- Ba3AsCl3 (space group Pm-3m): r2SCAN+rVV10 atomic volume 37.8 Å3/atom
- Ag2CuTaTe4 (space group P-42m): DFT-r2SCAN atomic volume 30.9 Å3/atom
- CaLaAl₃O₇ (space group P2₁): DFT-r2SCAN atomic volume 13.1 Å3/atom
- La2ReH6 (space group Fm-3m): DFT-r2SCAN atomic volume 12.0 Å3/atom
- Lu₃Nb₆C₈ (space group P-31m): DFT-r2SCAN atomic volume 12.8 Å3/atom
- Fe₂MnSn (space group P4/mmm): DFT-r2SCAN atomic volume 14.5 Å3/atom
- InAlP2 (space group Pmc21): DFT-r2SCAN atomic volume 23.0 Å3/atom
- Ra₈SnO₆ (space group I4/mmm): DFT-r2SCAN atomic volume 28.5 Å3/atom